Simulation summary

diamond-cubic germanium (Fd-3m, cubic), substitutional Se (Se_Ge), lowest formation energy configuration for each q; DD-r2SCAN; relaxation volume in charge state +2 with the Fermi level at the valence band maximum 10.1 Å³; ΔV_rel (q = +2, EF = EC) 25.6 Å³; sensitivity of the defect formation energy to biaxial tensile strain in the (001) plane, charge state +2, electron chemical potential at the VBM -61 meV/%; strain derivative of the defect formation energy under uniaxial tension along [110], charge state +2, Fermi level at the VBM -30 meV/%
4H-silicon carbide, Al on the Si site complexed with a C interstitial (Al_Si–C_i), lowest formation energy configuration for each q; DD-r2SCAN (remark: not checked against measurements); relaxation volume in charge state -1 with the Fermi level at the valence band maximum 14.4 Å³; ΔV_rel (q = -1, EF = EC) 13.9 Å³; sensitivity of the defect formation energy to biaxial tensile strain in the (001) plane, charge state -1, electron chemical potential at the VBM -399 meV/%; dE_f/dε for uniaxial stress ∥ [100] (ε > 0 in tension, q = -1, EF = E_VBM, min. over orientations) -265 meV/%; upper limit over orientations of the formation energy vs. tensile strain slope, uniaxial stress along [100], charge -1, Fermi energy at the valence band edge -106 meV/%
zinc blende gallium phosphide, O on the P site complexed with Zn on the Ga site (O_P–Zn_Ga), lowest formation energy configuration for each q; DD-r2SCAN (remark: not checked against measurements); relaxation volume ΔV_rel of the 0 charge state -12.5 Å³; biaxial strain coefficient of the formation energy, (001) plane, tensile strain positive, charge state q = 0 81 meV/%; lowest slope of formation energy vs. tensile strain among defect orientations, uniaxial stress along [110], charge 0 14 meV/%; dE_f/dε for uniaxial stress ∥ [110] (ε > 0 in tension, q = 0, max. over orientations) 66 meV/%
monoclinic HfO2 (P21/c), Nb on Hf's site next to interstitial N, in its lowest form at each charge; HSE06 (remark: the pair may not be bound; not checked against measurements); relaxation volume in charge state +3 with the Fermi level at the valence band maximum 1.7 Å³; ΔV_rel (q = +3, EF = EC) 1.9 Å³
tetragonal hafnium silicate (I4_1/amd, tetragonal), Ti on the Hf site complexed with a missing O atom (Ti_Hf–v_O), lowest formation energy configuration for each q; DD-r2SCAN (remark: not checked against measurements); relaxation volume in charge state +1 with the Fermi level at the valence band maximum -0.3 Å³; ΔV_rel (q = +1, EF = EC) 3.6 Å³
cubic BAs (F-43m), interstitial Ta, in the lowest form on its migration path; r2SCAN (remark: a rival form or path lies close; not checked against measurements); relaxation volume ΔV_rel of the 0 charge state 23.6 Å³
w-aluminum nitride, Be on the Al site complexed with Mg on the Al site (Be_Al–Mg_Al), lowest formation energy configuration for each q; HSE06 (remark: not checked against measurements); relaxation volume in charge state -1 with the Fermi level at the valence band maximum 0.9 Å³; ΔV_rel (q = -1, EF = EC) -6.0 Å³; sensitivity of the defect formation energy to biaxial tensile strain in the (001) plane, charge state -1, electron chemical potential at the VBM -167 meV/%; dE_f/dε for uniaxial stress ∥ [100] (ε > 0 in tension, q = -1, EF = E_VBM, min. over orientations) -61 meV/%; upper limit over orientations of the formation energy vs. tensile strain slope, uniaxial stress along [100], charge -1, Fermi energy at the valence band edge -56 meV/%
monoclinic zirconia (P2_1/c, monoclinic), Ge on the Zr site complexed with Ti on the Zr site (Ge_Zr–Ti_Zr), lowest formation energy configuration for each q; HSE06 (remark: the pair may not be bound; not checked against measurements); relaxation volume in charge state -3 with the Fermi level at the valence band maximum 8.0 Å³; ΔV_rel (q = -3, EF = EC) 9.7 Å³
ZrSiO4 (I41/amd), P on Si's site next to a vacancy of O, in its lowest form at each charge; HSE06 (remark: not checked against measurements); relaxation volume ΔV_rel of the 0 charge state -0.7 Å³
zinc blende gallium antimonide (F-43m, cubic), Zn on the Ga site complexed with an interstitial H atom (Zn_Ga–H_i), lowest formation energy configuration for each q; HSE06 (remark: not checked against measurements); relaxation volume ΔV_rel of the 0 charge state 11.8 Å³; biaxial strain coefficient of the formation energy, (001) plane, tensile strain positive, charge state q = 0 -46 meV/%; lowest slope of formation energy vs. tensile strain among defect orientations, uniaxial stress along [110], charge 0 -27 meV/%; dE_f/dε for uniaxial stress ∥ [110] (ε > 0 in tension, q = 0, max. over orientations) -18 meV/%
diamond (carbon), substitutional B complexed with substitutional Sn (B_C–Sn_C), lowest formation energy configuration for each q; DD-r2SCAN (remark: the pair may not be bound); relaxation volume in charge state -1 with the Fermi level at the valence band maximum 18.3 Å³; ΔV_rel (q = -1, EF = EC) 17.4 Å³; sensitivity of the defect formation energy to biaxial tensile strain in the (001) plane, charge state -1, electron chemical potential at the VBM -955 meV/%; dE_f/dε for uniaxial stress ∥ [110] (ε > 0 in tension, q = -1, EF = E_VBM, min. over orientations) -476 meV/%; upper limit over orientations of the formation energy vs. tensile strain slope, uniaxial stress along [110], charge -1, Fermi energy at the valence band edge -469 meV/%
B1 magnesium oxide, Al on the Mg site complexed with N on the O site (Al_Mg–N_O), lowest formation energy configuration for each q; HSE06 (remark: not checked against measurements); relaxation volume ΔV_rel of the 0 charge state -1.1 Å³; minimum dE_f/dε over defect orientations for biaxial tensile strain in the (001) plane, charge state 0 8 meV/%; largest (most positive or least negative) strain derivative of the formation energy among defect orientations, (001) biaxial tension, q = 0 18 meV/%; lowest slope of formation energy vs. tensile strain among defect orientations, uniaxial stress along [110], charge 0 4 meV/%; dE_f/dε for uniaxial stress ∥ [110] (ε > 0 in tension, q = 0, max. over orientations) 9 meV/%